Relaxed structures from a DFT study of an O vacancy holding one H in amorphous In-Ga-Sn oxide (In:Ga:Sn = 1:1:1)

They can include metastable forms and reference structures, such as a clean host or a free molecule. Learned potentials proposed many of the starting structures, and made any amorphous part.

A periodic cell (Ga19HIn19O94Sn19, charge +1), relaxed in HSE06:
152
Lattice="12.4756 0 0 0 12.4756 0 0 0 12.4756" pbc="T T T"
O 8.136 7.485 0.132
O 11.171 0.248 0.233
Sn 9.806 6.297 0.153
O 12.454 9.975 0.191
In 2.038 10.497 0.323
O 4.213 1.925 0.431
Sn 3.954 3.952 0.457
Sn 7.558 1.398 0.585
Sn 0.416 4.242 0.612
O 3.359 5.941 0.595
O 2.064 3.134 0.728
O 3.797 11.658 0.86
Ga 10.505 1.858 1.005
O 9.555 10.229 1.029
O 11.492 5.601 1.054
In 4.665 7.561 1.055
O 6.222 0.091 1.164
Ga 7.044 4.729 1.249
Sn 2.582 1.194 1.394
O 8.897 4.91 1.371
O 2.926 8.747 1.408
O 5.861 9.255 1.495
Sn 11.22 9.148 1.599
O 6.975 2.911 1.816
In 7.932 8.9 1.801
O 9.028 0.774 1.887
O 6.079 6.134 1.955
Sn 5.377 11.069 2.13
O 0.814 1.236 2.407
O 11.081 3.067 2.37
O 9.752 7.917 2.447
O 4.169 3.809 2.467
O 1.041 4.935 2.481
O 0.208 7.99 2.519
O 1.579 10.784 2.586
Ga 12.215 6.22 2.694
Ga 1.84 8.955 2.884
O 3.703 1.08 3.071
In 5.483 2.186 3.074
Ga 9.67 4.257 3.081
O 7.396 10.618 3.104
O 11.308 10.355 3.336
In 0.077 11.986 3.301
Ga 8.345 12.23 3.284
Ga 0.001 2.584 3.485
O 10.771 5.719 3.689
In 2.796 4.593 3.837
O 7.359 7.795 3.782
O 6.811 0.639 3.934
O 8.253 5.302 3.949
O 4.562 11.038 3.887
In 6.168 6.052 4.054
O 4.133 6.288 4.127
O 9.189 2.868 4.264
Sn 9.293 7.092 4.268
O 11.939 1.182 4.636
O 1.338 3.144 4.551
O 2.178 8.656 4.642
O 9.629 12.054 4.64
O 5.792 3.358 4.773
Sn 3.353 12.333 4.767
O 9.193 9.036 5.07
In 6.985 9.281 5.167
O 1.781 5.95 5.292
Sn 10.592 10.371 5.316
In 7.719 3.729 5.494
In 10.037 1.463 5.647
O 0.121 11.274 5.604
Ga 6.545 0.176 5.707
O 4.945 8.547 5.716
Sn 3.423 7.171 5.774
O 4.801 0.91 5.943
In 1.288 1.39 5.924
O 3.242 3.887 5.916
O 11.755 4.08 5.949
O 6.821 5.567 6.045
O 11.956 8.882 6.023
O 9.982 6.679 6.123
O 3.084 10.813 6.207
Sn 1.403 9.609 6.276
O 6.244 10.91 6.287
H 12.421 11.884 6.34
O 8.025 0.947 6.45
Sn 4.78 2.875 6.522
Sn 1.152 4.571 6.555
Ga 4.642 9.996 6.81
O 9.264 3.153 6.919
O 7.399 8.205 6.993
Sn 10.39 4.887 7.104
Ga 11.199 7.712 7.203
O 2.279 8.042 7.173
O 10.061 10.723 7.282
O 11.357 0.98 7.41
O 6.529 2.999 7.409
O 4.509 6.29 7.352
O 1.04 2.755 7.462
O 11.99 6.141 7.674
O 2.108 0.476 7.808
Sn 6.728 6.427 7.81
Ga 8.014 2.064 7.96
O 8.762 5.578 8.234
In 8.738 9.188 8.209
O 1.181 10.169 8.218
O 3.891 3.051 8.406
O 1.812 5.139 8.417
Ga 11.968 2.356 8.614
O 4.282 9.663 8.589
O 10.502 8.33 8.783
In 10.923 11.89 8.822
Ga 2.475 1.96 8.935
O 11.11 4.003 8.882
Sn 3.789 5.128 8.888
O 8.329 0.628 9.162
O 5.817 5.088 9.184
In 2.351 8.53 9.229
Sn 2.123 11.59 9.315
O 7.01 7.603 9.467
O 7.577 10.208 9.48
O 8.415 3.118 9.648
In 12.437 5.728 9.691
Ga 9.24 4.83 9.847
O 0.898 2.238 9.937
O 10.883 1.307 10.042
O 3.33 6.862 9.985
O 0.576 7.74 10.049
O 0.279 11.982 10.002
O 3.297 0.597 10.08
In 5.7 9.335 10.053
Ga 7.426 11.852 10.198
In 6.483 3.696 10.544
O 10.395 10.671 10.511
Ga 9.161 1.64 10.589
O 2.519 10.157 10.703
In 11.609 8.979 10.754
O 5.767 11.354 10.783
O 3.549 4.336 10.86
O 10.53 5.656 10.85
O 7.907 5.307 11.124
Ga 7.027 6.943 11.202
O 6.498 1.722 11.297
Sn 0.09 1.012 11.361
Ga 2.661 5.944 11.389
O 0.953 5.303 11.489
O 5.478 7.871 11.59
In 4.703 0.36 11.655
O 8.498 12.427 11.651
Ga 9.984 11.393 12.18
O 9.139 2.434 12.29
O 1.602 0.222 12.423
O 11.91 2.674 12.382
O 5.817 4.437 12.363
O 10.843 7.983 12.412

A periodic cell (Ga19HIn19O94Sn19, charge +1), relaxed in r2SCAN:
152
Lattice="12.4756 0 0 0 12.4756 0 0 0 12.4756" pbc="T T T"
O 1.574 0.231 0.017
O 11.07 0.185 0.041
O 11.894 2.563 0.047
O 8.152 7.459 0.078
O 12.433 10.007 0.128
Sn 9.865 6.33 0.196
In 2.028 10.506 0.265
O 4.254 1.89 0.515
Sn 3.981 3.931 0.475
Sn 7.518 1.42 0.579
O 3.335 5.896 0.649
O 2.095 3.127 0.682
Sn 0.389 4.163 0.673
O 3.807 11.663 0.814
In 4.683 7.509 1.018
O 11.548 5.618 1.101
O 9.564 10.224 1.066
Ga 10.561 1.633 1.232
Ga 7.071 4.686 1.169
O 2.984 8.742 1.349
O 5.912 9.243 1.294
O 6.168 0.225 1.398
O 8.918 4.928 1.376
Sn 2.611 1.197 1.459
Sn 11.275 9.163 1.604
In 7.958 8.865 1.726
O 8.908 0.722 1.894
O 6.972 2.926 1.86
O 6.067 6.06 1.907
Sn 5.371 11.003 2.022
H 11.185 0.494 2.387
O 11.169 3.127 2.447
O 9.796 7.879 2.385
O 1.527 10.757 2.391
O 4.168 3.672 2.528
O 0.269 7.967 2.509
O 1.035 1.395 2.619
O 1.029 4.798 2.604
Ga 12.283 6.193 2.753
Ga 1.885 8.977 2.816
Ga 9.725 4.269 3.045
In 5.512 2.066 3.112
O 7.358 10.557 3.065
In 0.08 12.054 3.168
O 3.682 0.927 3.259
Ga 8.248 12.197 3.269
O 11.383 10.311 3.451
Ga 0.06 2.664 3.637
O 10.797 5.735 3.723
O 7.359 7.79 3.672
O 4.558 10.747 3.778
In 2.846 4.527 3.903
O 6.743 0.538 4.028
O 8.278 5.338 3.974
In 6.17 6.088 4.019
O 4.127 6.298 4.077
O 9.152 2.859 4.17
Sn 9.32 7.128 4.232
O 2.261 8.755 4.581
O 11.845 1.221 4.714
O 9.498 12.087 4.657
O 1.388 3.067 4.83
Sn 3.501 12.072 4.779
O 5.852 3.124 4.941
O 9.125 9.071 4.975
In 6.946 9.332 5.008
O 1.412 11.823 5.083
O 1.766 5.954 5.253
Sn 10.46 10.432 5.283
In 7.755 3.774 5.415
In 9.95 1.522 5.612
Sn 3.396 7.197 5.734
O 4.992 8.515 5.667
Ga 6.525 0.184 5.815
O 4.709 0.827 6.019
O 3.382 4.022 6.002
O 11.727 4.121 5.961
O 12.029 9.247 6.043
O 6.689 5.481 6.056
O 10.055 6.864 6.103
Sn 1.564 9.829 6.176
In 0.761 1.157 6.275
O 6.335 10.889 6.311
O 3.382 10.822 6.356
O 7.967 1.078 6.475
Sn 1.196 4.497 6.509
Sn 4.784 2.813 6.669
O 9.2 3.258 6.901
O 7.358 8.218 6.909
Ga 4.856 9.858 6.929
Sn 10.392 5.036 7.084
O 2.243 8.142 7.09
Ga 11.324 7.9 7.173
O 9.957 10.798 7.233
O 11.316 1.082 7.438
O 4.465 6.438 7.389
O 0.967 2.793 7.598
O 11.983 6.275 7.668
O 2.105 0.544 7.79
Sn 6.678 6.49 7.777
Ga 8.044 2.11 8.03
O 6.32 2.742 7.977
O 1.223 10.269 8.126
O 8.74 5.64 8.215
In 8.675 9.15 8.224
O 1.777 5.208 8.379
O 3.793 3.12 8.47
O 4.363 9.495 8.641
Ga 11.895 2.476 8.743
O 10.534 8.451 8.736
In 10.746 11.969 8.818
O 11.057 4.128 8.893
Sn 3.744 5.209 8.893
Ga 2.381 2.055 8.966
O 8.481 0.602 9.18
O 5.781 5.221 9.192
In 2.367 8.552 9.168
O 7.454 10.321 9.324
Sn 2.066 11.646 9.307
O 7.144 7.669 9.453
O 8.473 3.111 9.677
In 12.436 5.809 9.69
Ga 9.243 4.861 9.837
O 10.893 1.406 10.038
O 0.866 2.301 10.04
O 3.247 6.878 10.045
O 0.577 7.818 10.015
O 0.206 11.986 9.975
O 3.23 0.654 10.077
In 5.738 9.327 10.157
Ga 7.387 11.911 10.183
In 6.408 3.623 10.36
O 10.255 10.654 10.453
Ga 9.203 1.67 10.686
In 11.592 9.045 10.72
O 2.529 10.197 10.655
O 3.539 4.343 10.866
O 10.51 5.728 10.854
O 5.771 11.339 10.889
O 7.862 5.226 11.08
Ga 7.055 6.871 11.143
O 6.459 1.663 11.238
Sn 0.065 0.992 11.388
Ga 2.607 5.905 11.437
O 0.894 5.276 11.517
O 5.476 7.739 11.534
In 4.639 0.389 11.61
O 8.401 12.397 11.691
Ga 9.886 11.337 12.143
O 5.836 4.324 12.298
O 9.177 2.391 12.393
O 10.88 8.016 12.403

A periodic cell (Ga19HIn19O94Sn19, charge +1), relaxed in HSE06:
152
Lattice="12.4756 0 0 0 12.4756 0 0 0 12.4756" pbc="T T T"
O 1.552 0.23 0.033
O 11.085 0.197 0.065
O 11.92 2.575 0.058
O 8.149 7.447 0.095
O 12.427 9.981 0.144
Sn 9.843 6.303 0.166
In 2.018 10.499 0.284
O 4.258 1.885 0.542
Sn 3.986 3.924 0.48
Sn 7.523 1.424 0.584
O 3.374 5.896 0.619
O 2.104 3.126 0.699
Sn 0.41 4.181 0.662
O 3.79 11.656 0.828
In 4.681 7.521 1.016
O 9.558 10.228 1.049
O 6.219 0.06 1.145
O 11.512 5.589 1.071
Ga 10.562 1.656 1.221
Ga 7.051 4.685 1.215
O 5.908 9.23 1.342
O 8.899 4.924 1.381
O 2.971 8.731 1.364
Sn 2.607 1.189 1.451
Sn 11.251 9.167 1.604
In 7.956 8.871 1.735
O 8.903 0.728 1.894
O 6.929 2.898 1.864
O 6.064 6.073 1.937
Sn 5.372 11.004 2.023
H 11.176 0.509 2.427
O 9.782 7.927 2.425
O 1.513 10.747 2.4
O 11.178 3.122 2.461
O 4.159 3.712 2.531
O 1.081 4.928 2.501
O 0.239 7.993 2.499
O 1.051 1.359 2.639
Ga 12.259 6.219 2.696
Ga 1.87 8.971 2.825
Ga 9.737 4.286 3.049
O 7.361 10.558 3.076
O 3.694 0.93 3.238
In 5.471 2.141 3.168
In 0.072 12.037 3.155
Ga 8.252 12.192 3.261
O 11.364 10.321 3.466
Ga 0.044 2.602 3.647
O 10.797 5.758 3.694
O 7.371 7.805 3.701
O 4.545 10.768 3.761
In 2.815 4.582 3.871
O 6.702 0.533 3.95
O 8.285 5.359 3.983
In 6.173 6.126 4.038
O 4.137 6.301 4.109
O 9.158 2.889 4.182
Sn 9.326 7.136 4.244
O 2.24 8.751 4.592
O 1.369 3.174 4.735
O 9.493 12.09 4.657
O 11.853 1.217 4.768
Sn 3.487 12.079 4.756
O 5.882 3.129 4.975
O 9.128 9.068 5.027
In 6.954 9.329 5.033
O 1.416 11.83 5.09
O 1.795 5.952 5.296
Sn 10.453 10.439 5.29
In 7.772 3.809 5.43
In 9.932 1.529 5.604
O 4.987 8.516 5.674
Ga 6.512 0.195 5.757
Sn 3.399 7.192 5.753
O 4.699 0.833 5.97
O 3.371 3.963 5.975
O 11.738 4.145 5.99
O 6.71 5.512 6.055
O 10.081 6.859 6.094
O 12.036 9.281 6.07
Sn 1.577 9.822 6.192
O 3.379 10.826 6.324
O 6.324 10.903 6.291
In 0.723 1.048 6.354
O 7.948 1.084 6.432
Sn 1.225 4.44 6.48
Sn 4.775 2.797 6.668
O 9.201 3.251 6.902
O 7.339 8.224 6.933
Ga 4.841 9.871 6.917
Sn 10.414 5.046 7.103
O 2.268 8.153 7.102
Ga 11.322 7.913 7.179
O 9.962 10.811 7.234
O 4.464 6.404 7.383
O 11.306 1.053 7.464
O 0.964 2.739 7.56
O 11.958 6.3 7.709
O 2.123 0.511 7.831
Sn 6.655 6.484 7.783
O 6.305 2.721 7.945
Ga 8.024 2.102 8.009
O 1.27 10.274 8.14
O 8.751 5.632 8.2
In 8.683 9.151 8.194
O 1.771 5.159 8.357
O 3.776 3.103 8.456
O 4.374 9.493 8.633
Ga 11.898 2.467 8.743
O 10.526 8.479 8.729
In 10.754 11.956 8.838
O 11.069 4.118 8.894
Sn 3.732 5.179 8.88
Ga 2.395 2.024 8.991
O 8.465 0.606 9.146
O 5.766 5.176 9.167
In 2.366 8.552 9.18
O 7.1 7.636 9.445
O 7.548 10.256 9.426
Sn 2.077 11.638 9.357
O 8.462 3.11 9.673
In 12.45 5.804 9.686
Ga 9.239 4.856 9.819
O 10.885 1.4 10.05
O 0.862 2.294 10.03
O 3.233 6.851 10.014
O 0.571 7.818 10.018
O 0.219 12.011 9.979
O 3.228 0.644 10.132
In 5.754 9.333 10.132
Ga 7.409 11.903 10.154
In 6.424 3.649 10.396
O 10.313 10.661 10.474
Ga 9.186 1.667 10.68
In 11.583 9.015 10.747
O 2.516 10.178 10.677
O 5.744 11.384 10.738
O 10.501 5.726 10.837
O 3.553 4.328 10.867
O 7.863 5.246 11.064
Ga 7.05 6.888 11.152
O 6.477 1.71 11.267
Sn 0.063 1.001 11.392
Ga 2.629 5.889 11.425
O 0.91 5.278 11.509
O 5.485 7.783 11.543
O 8.436 12.426 11.641
In 4.694 0.378 11.653
Ga 9.899 11.357 12.142
O 5.838 4.344 12.325
O 9.181 2.386 12.399
O 10.852 7.999 12.421
